Computed values

compound, system, functional, remark, direction-averaged in-plane stress σip (positive for tension) [GPa]
sphalerite (zinc monosulfide), -3% biaxial strain in the (001) plane, PBEsol, doubtful, -3.262
wurtzite gallium mononitride, -1% biaxial strain in the (0001) plane, PBEsol, doubtful, -4.303